{"formula": "ordered Hf1.5Ti0.5CN", "sg": "P-6m2, no. 187", "xc": "DFT-PBEsol", "lowest zone-centre optic mode frequency (negative when imaginary) [cm^-1]": 75.51, "phonon resistivity ρ_ph perpendicular to c at room temperature [micro-ohm cm]": 45.87, "phonon resistivity ρ_ph parallel to c at room temperature [micro-ohm cm]": 22.68, "e-ph coupling constant": 0.441, "electron mean free path at room temperature [nm]": 5.830}
{"formula": "Na2 O5 Ti2", "sg": "C2/m, no. 12", "xc": "PBE0", "theoretical direct band gap [eV]": 5.660}
{"formula": "Ca1 F5 Ti1", "sg": "C2/c, no. 15", "xc": "GW (G0W0 from r2SCAN)", "theoretical bandgap [eV]": 4.84}
{"formula": "Cu1 W2", "sg": "Fmmm, no. 69", "case": "lattice parameters set to W2Ag values", "xc": "DFT-r2SCAN", "theoretical bandgap [eV]": 0.00}
{"formula": "scheelite-type CaMoO4", "sg": "I41/a", "case": "+3% uniaxial strain along [110]", "xc": "DFT-r2SCAN", "lowest zone-centre optic mode frequency (negative when imaginary) [cm^-1]": 117.0}
{"formula": "P1 Ru1 Se1", "sg": "P2_1/c, no. 14", "case": "external pressure of 6 GPa", "xc": "DFT-PBEsol", "mean atomic volume [Å3/atom]": 15.5}
{"formula": "Ca3MgCdAl", "sg": "I4/mmm", "xc": "DFT-r2SCAN", "formation enthalpy [eV/atom]": -0.22}
{"formula": "Ag2H6N2IBr", "sg": "Pm", "xc": "DFT (LDA)", "remark": "doubtful: it includes the strain energy of another functional's geometry", "energy of mixing ΔE_mix (reference states: AgH3NBr and AgH3NI, both in space group P21/m) [meV per atom]": 3.730}
{"formula": "Ba2 Pb1 Zn1", "sg": "Fm-3m, no. 225", "xc": "HSE12+SOC", "mean atomic volume [Å3/atom]": 37.5}
{"formula": "ordered Cd0.4Zn0.6S0.6Se0.4", "sg": "R3m, no. 160", "xc": "Stillinger-Weber (force field)", "elastic stiffness c44 [GPa]": 28.48, "VRH Poisson's ratio": 0.304, "isotropic aggregate V_P [km/s]": 4.891, "polycrystalline transverse sound velocity [km/s]": 2.597, "Debye temperature from elastic wave velocities [K]": 305.0}
{"formula": "BaCd2", "sg": "Fd-3m", "xc": "DFT-HSE06", "density of states N(E) averaged over approximately E_F ± 0.2 eV [states/eV per atom]": 0.807}
{"formula": "zinc-blende GaN", "sg": "F-43m", "case": "+1.2% biaxial strain in the (110) plane", "expt.": "unstrained GaN (zincblende, F-43m): density 6.08 g/cm³", "xc": "DFT-r2SCAN", "crystal density [g/cm³]": 6.005, "mean nearest-neighbour distance [Å]": 1.954, "minimum first-shell distance around N [Å]": 1.954, "longest N bond length in the first coordination shell [Å]": 1.965, "(110) out-of-plane strain [%]": -0.626}
{"formula": "CrRh2Sn", "sg": "I4/mmm", "case": "+2% uniaxial strain along [110]", "xc": "DFT-r2SCAN", "magnetization M [μ_B/atom]": 0.00}
{"formula": "ordered GaAs0.8Sb0.2", "sg": "R3m, no. 160", "xc": "DFT-PBEsol", "bulk modulus B [GPa]": 64}
{"formula": "Mg1 Sn1", "sg": "Pm-3m, no. 221", "case": "lattice parameters set to InSn values", "xc": "rVV10", "remark": "doubtful", "mean magnitude of the group velocity on the Fermi surface [10⁵ m/s]": 11.82}
{"formula": "Sn1 Ta1 Ti2", "sg": "P4/mmm, no. 123", "xc": "DFT-r2SCAN", "formation enthalpy [eV/atom]": -0.28}